Task: estimate the rigid-ion Morse (force field) result for ordered Mg0.5Zn0.5O in Pmn2_1 (remark: without LO-TO splitting).
Answer: top optical phonon 649 cm⁻¹

Q: What does LAK give for YAl2 (yttrium dialuminide) in Fd-3m (2 GPa)?
A: The density of states within about 0.2 eV of the Fermi level is 0.515 states/eV per atom.

Task: estimate the DFT (PBE) result for B20 MnSi in P213 (+2% uniaxial strain along [110]).
Answer: density of states within about 0.2 eV of the Fermi level 0.614 states/eV per atom, spin polarisation near the Fermi level -55.12 %, largest spin moment on one atom 1.061 μB, energy relative to the unstrained cell 4.583 meV/atom and uniaxial stress, positive in tension 6.525 GPa
Experiment gives unstrained MnSi (cubic B20, P213) an ordered moment of 0.4 μB (for Mn, helimagnetic ordered state).

Task: estimate the DFT-LDA result for Mg3PAs in Pmm2.
Answer: calculated smallest direct gap 1.188 eV